## zinc-blende ZnS(110) with one H<sub>2</sub>S per top-layer Zn, one third dissociated to SH + H, surface Zn atom (bonded to 3 S, and to Br of the adsorbate; 2.0 Å below the adsorbate-free surface's top heavy atom) beside reacted HBr (split into Br (on Zn) and H (on S)), coverage 0.82 per nm²
r2SCAN ΔSCF on r2SCAN+rVV10 geometries results
remark: its lab check passed, but had no case like this; the surface is metastable, as it has a lower form; its calibration, in a metal, may not carry over; other products may be lower
Zn 2p3/2 core-level binding energy (CLBE, from the surface's pre-adsorption vacuum level, aligned to one measured peak): 1026.44 eV